Formula, Symmetry, Functional, Remark, εs
GaAl3SbAs3, Pmm2, r²SCAN, doubtful, 11